When an Ag(Ti) center in antiferrodistortive O3SrTi (charge -1, spin 1, about C1 symmetry, nucleus: Sr with 12 O at 2.60 to 2.98 Å, 3.37 Å from the atom with the most spin, mean of 4 alike) is calculated with r²SCAN on HSE06 geometries (remark: some of the distortion may be the host's own), the ⁸⁷Sr quadrupolar coupling constant C_Q is -8.40 MHz and the site spin magnetisation (Voronoi-cell integration) is -0.002 electrons.